DFT results

compound  space group  case  functional  remark  result
clean RuAl(110)  -  C atom (bonded to 3 H and Pt; one of 2 alike) of intact adsorbed Pt(MeCp)Me3, 1.00 nm⁻² coverage  r2SCAN ΔSCF on r2SCAN+rVV10 geometries  its lab check passed, but had no case like this; partly dissociated, with a bond stretched by over 18%; at best metastable, as a reacted form is lower  C 1s binding energy (referenced to the Fermi level, calibrated to one measured line) 283.21 eV
SiH3Cl(ads) → SiH2Cl(ads) + H(ads) on Si-terminated IrSi(011), axes b < a < c, at an Ir precoverage of 19.1 nm⁻²  -  surface cell area 1.57 nm²  rev-vdW-DF2  this method missed its lab check on clean surfaces' barriers; the saddle is mainly another motion than the bond's breaking; the clean surface's value is doubtful  change in apparent activation energy relative to the clean surface, both measured from the gas phase -0.10 eV
amorphous In-Zn oxide (In:Zn = 1:2)  -  O atom (bonded to 2 In and 2 Zn; 3.68 Å from the defect) at interstitial H (charge +1; as a hydroxyl; nearest metals Zn at 2.5 Å, Zn at 2.5 Å, Zn at 2.7 Å, Zn at 2.7 Å and In at 2.8 Å)  r2SCAN meta-GGA  such values missed their lab check; a learned potential made the glass  ¹⁷O quadrupole coupling C_Q (eQV_zz/h) 2.60 MHz; ηQ 0.51
hydroxylated hexagonal La2O3(0001), with 10.0 OH per nm²  -  C atom (in C4H12N2Ti; bonded to 3 H and N; one of 4 alike) of the adsorbed product of the step O-H* + O-Ti(NMe2)3* → (O)2Ti(NMe2)2* + HNMe2 (earlier: Ti(NMe2)4 binds at O-H and loses NMe2 as HNMe2), coverage 0.83 per nm²  r2SCAN ΔSCF on r2SCAN+rVV10 geometries  not checked against measurements; one of several forms of this termination; the surface is metastable, as it has a lower form; the product may have lower forms  initial-state part of the C 1s shift (relative to C bonded to 3 H and N in gaseous Ti(NMe2)4, a mean over 8 such atoms) -0.33 eV
a-In-Ga-O (cation ratio In:Ga = 2:1)  -  O atom (bonded to 2 In and 1 Ga; 2.91 Å from the defect) at an O vacancy (charge +2; the missing O was bonded to 3 In; nearest metals In at 2.3 Å, In at 2.6 Å, Ga at 2.9 Å, In at 3.3 Å and Ga at 3.4 Å)  HSE06 on r2SCAN geometries  such values missed their lab check; a learned potential made the glass; the sign means little, as η is near 1  ¹⁷O quadrupole coupling C_Q (eQV_zz/h) -5.10 MHz
interstitial H near the interface of Si4O5N2 on Si(001)  -  1.3 Å into the Si from interface 1, bonded to 1 N at charge +1, bonded to 1 Si at charge -1, Fermi level at the VBM of Si, against H2 molecules  HISS  one site in one model; its rebonding leaves an atom further out short of a bond; not checked against measurements  formation energy (q = 0) 1.21 eV
C  Fd-3m  Ge on C's site next to interstitial H, net spin 0 μB at charge +1 and 1 μB at charge 0  DD-r2SCAN  it has rearranged away from the named sites; the pair isn't bound at some charges  ΔQ (+1/0) 0.71 amu^½ Å; largest single-atom relaxation between charge states +1 and 0 0.34 angstrom
HfO2:La (Pca2₁, 12.5% cation-site substitution, 3.12% of O sites vacant for charge balance)  -  film constrained in plane to the (001) net of the polar phase, biaxially strained by +2%, own lowest-energy orientation, alloy modeled by one Hf28La4O62 SQS  r2SCAN+rVV10  -  unit-cell volume per cation site 35.19 Å^3; mean biaxial stress (tension positive) 4.6 GPa